Computed values

Calculations on V2Te3Se (C2/m) with r2SCAN+rVV10 yield a closest V–Se contact distance of 2.46 Å and a closest V–Te contact distance of 2.66 Å. With r2SCAN, we obtain for rhombohedral ScPd4Al3 (R-3m, no. 166) a Sc 3d partial density of states at the Fermi level per eV per Sc atom of 0.63, a Pd 4d partial density of states at the Fermi level per eV per Pd atom of 0.20 and an Al 3p partial density of states at the Fermi level per eV per Al atom of 0.36.